First-principles data

r2SCAN with the coupling to phonons gives HfAs (Fm-3m) a linear specific heat coefficient at the r2SCAN level of 4.49 mJ/(mol K²). r2SCAN with the coupling to phonons gives the Li-Au compound LiAu8 (I4/mmm) a linear specific heat coefficient at the r2SCAN level of 7.29 mJ/(mol K²). r2SCAN with the coupling to phonons gives ScZrMoTc3 (R3m) a linear specific heat coefficient at the r2SCAN level of 23.08 mJ/(mol K²). r2SCAN with the coupling to phonons predicts that the Pt-Pb-Bi compound Pt2PbBi (P-6m2) has a linear specific heat coefficient at the r2SCAN level of 5.96 mJ/(mol K²). r2SCAN with the coupling to phonons gives Nb6SnSb (niobium tin antimonide) (Pm-3) a linear specific heat coefficient at the r2SCAN level of 69.24 mJ/(mol K²). r2SCAN with the coupling to phonons predicts that the Hf-Ag compound Hf2Ag (I4/mmm) has a linear specific heat coefficient at the r2SCAN level of 3.16 mJ/(mol K²). r2SCAN with the coupling to phonons gives ThBiSb (thorium bismuth antimonide) (P4/nmm) a linear specific heat coefficient at the r2SCAN level of 2.78 mJ/(mol K²). r2SCAN with the coupling to phonons gives Ba2AgO2Cl2 (I4/mmm) a linear specific heat coefficient at the r2SCAN level of 2.08 mJ/(mol K²). r2SCAN with the coupling to phonons gives the Sr-Au-Al compound SrAuAl (Pnma) a linear specific heat coefficient at the r2SCAN level of 3.25 mJ/(mol K²). r2SCAN with the coupling to phonons gives HfPdAs (hafnium palladium arsenide) (P-62m) a linear specific heat coefficient at the r2SCAN level of 6.33 mJ/(mol K²). r2SCAN with the coupling to phonons gives Ir2BeB2 (iridium beryllium boride) (I4/mmm) a linear specific heat coefficient at the r2SCAN level of 1.93 mJ/(mol K²). r2SCAN with the coupling to phonons gives the Ac-Ru-Zn compound Ac2RuZn (Amm2) a linear specific heat coefficient at the r2SCAN level of 17.56 mJ/(mol K²). r2SCAN with the coupling to phonons predicts that LiSn2As2 (lithium tin arsenide) (R-3m) has a linear specific heat coefficient at the r2SCAN level of 6.66 mJ/(mol K²). r2SCAN with the coupling to phonons predicts that the Cu-In compound CuIn2 (Fm-3m) has a linear specific heat coefficient at the r2SCAN level of 2.98 mJ/(mol K²). r2SCAN with the coupling to phonons predicts that Ru2ZnB (ruthenium zinc boride) (Amm2) has a linear specific heat coefficient at the r2SCAN level of 5.07 mJ/(mol K²). r2SCAN with the coupling to phonons gives DyIr3B2 (dysprosium iridium boride) (P6/mmm) a linear specific heat coefficient at the r2SCAN level of 8.49 mJ/(mol K²).